compound & symmetry & case & method & remark & result & lab value \\
\hline
monoclinic scandium indium nitride (Sc$_{3}$InN$_{4}$) & C2/m & - & PBE & - & average volume per atom 12 A^3/atom & - \\
orthorhombic yttrium scandium indium nitride (YSc$_{2}$In$_{2}$N$_{5}$) & Imm2 & (0 1 0) surface, film 9.2 angstroms in thickness & PBE & doubtful: it includes the strain energy of another functional's geometry & surface energy 0.9 J m⁻² & - \\
titanium hydride (TiH$_{2}$) & - & (111) film, ~8 Å thick & PBE & - & WF 4.2 eV & - \\
rhombohedral Mn$_{2}$SSe & R-3m & neutral Se$_\text{Mn}$ center, cell size N$_{atoms}$ = 28 & PBEsol & doubtful: the moment doesn't fit the electron count, so bands are partly filled on this k-mesh & net spin magnetic moment per cell 1.165 Bohr magnetons; largest local spin magnetic moment μ$_{spin}$ 3.845 Bohr magnetons & - \\
Zn2TiO4 & P4122 & Ga substituting for Zn (4-fold site), 1 in 8 & MACE-MPA-0 (machine-learned potential) & - & energy of substitution -0.3 eV & - \\
trigonal Ta$_{3}$NbN$_{4}$Br$_{4}$ & P3m1 & - & PBE+D3(BJ) & - & ρ$_{calc}$ 8.180 g/cm^3; average nearest-neighbour interatomic distance 2.257 Å; length of lattice vector a 3.263 Å; unit cell dimension c 22.26 Å; mean bond length at the Nb site for 3-fold coordination 2.019 Å; mean bond length at the Ta site for 3-fold coordination 2.258 Å & - \\
wurtzite AlAs & P63mc & neutral As-on-Al antisite, 36-atom cell & PBE0@PBE & - & theoretical largest eigenvalue gap in the neighborhood of the Fermi level 1.860 eV; theoretical highest occupied to lowest unoccupied eigenvalue gap 1.860 eV & undoped AlAs (F-43m): band gap = 2.16 eV (298 K) \\
rock-salt YbS & Fm-3m & (001) surface, 17.0 Å film & SCAN & 4f levels left out & CBM depth below vacuum 3.0 eV & - \\
KMnS2 & C2/c & (001) surface, 7.3 Å film & RPBE+U & - & largest local spin magnetic moment μ$_{spin}$ 4.073 Bohr magnetons & - \\
CrTiHfN3 & I4mm & (110) surface, 4.3 Å film & PBEsol & - & WF 2.7 eV & - \\
Al4As3Sb & Amm2 & - & PBE & - & length of lattice vector a 4.144 Å; lattice constant b 8.290 Å; unit cell dimension c 11.71 Å & - \\
rhombohedral Cd$_{2}$SSe (11-20) surface & R-3m & film 7.8 angstroms in thickness & PBE & doubtful: it includes the strain energy of another functional's geometry & surface energy 0.4 J m⁻² & - \\
trigonal barium strontium titanium oxide (Ba$_{2}$SrTi$_{3}$O$_{9}$) & P3m1 & - & rigid-ion Morse (force field) & doubtful & polycrystalline transverse sound velocity 3.956 km/s; elastic-constant Debye temperature T$_{D}$ 563.5 K & - \\
HfCo2 & Fd-3m & neutral Co-on-Hf antisite, 24-atom cell, Hf-rich & PET-OMat-S (machine-learned potential) & - & defect formation energy 1.6 eV & - \\
tetragonal barium zirconium niobium oxide (Ba$_{2}$ZrNbO$_{6}$) & P4/mmm & neutral V$_\text{O}$ center (next to 1 Nb and 1 Zr), cell size N$_{atoms}$ = 30 & r2SCAN & - & density of states N(E) averaged over approximately E$_{F}$ ± 0.4 eV 0.271 states/eV per atom & - \\
monoclinic Pd-Ni compound Pd$_{2}$Ni$_{3}$ & C2/m & - & EAM (force field) & - & incompressibility 150 GPa & - \\
tetragonal indium aluminum nitride (InAlN$_{2}$) & I-42d & Zr$_\text{In}$ center, 1 in every 8 substituted & r2SCAN+rVV10 & doubtful: it includes the strain energy of another functional's geometry & energy of substitution -1.9 eV & - \\
monoclinic WTeSe & Pm & sheet, 3 layers thick & PBE+D3(BJ) & - & average nearest-neighbour interatomic distance 2.620 Å; vertical height h between the lowest and highest atoms 17.18 Å; mean layer spacing 6.599 Å & - \\
cubic Nb-Al-Ga compound Nb$_{6}$AlGa & Pm-3 & neutral Al$_\text{Nb}$ center, supercell size: 32 atoms, reference: pure elements & PET-OMAD-S (machine-learned potential) & - & defect formation energy -0.3 eV & - \\
SnHf2SiO8 & Imm2 & - & SevenNet-l3i5 (machine-learned potential) & - & incompressibility 202 GPa & - \\
orthorhombic titanium iridium silicide (TiIrSi$_{2}$) & Pmc2$_{1}$ & - & LDA+SOC & - & theoretical E$_{gap}$ 0.0 eV & - \\
clausthalite (PbSe) & - & (0 0 1) surface, film 9.3 angstroms in thickness & revPBE & doubtful: it includes the strain energy of another functional's geometry & surface energy 0.2 J m⁻² & - \\
La3Sc & Imm2 & (100) surface, 3.6 Å film & PET-OMat-S (machine-learned potential) & - & surface energy 0.9 J m⁻² & - \\
AuCu3-type LaSn$_{3}$ & - & Sb$_\text{Sn}$ center, 1 in every 24 substituted & PBEsol & - & density of states N(E) averaged over approximately E$_{F}$ ± 0.4 eV 0.576 states/eV per atom & - \\